Computed values

At the HISS level, a Si dangling bond (backed by two O and one Si) with added F near the interface of SiO2 on Si(111) (1.4 angstroms inside the SiO2 (amorphous) from interface 1) (remark: one site in one model; shallow levels aren't counted; a lower structure may be missing) shows a q for all EF within the Si band gap of 0.00 e.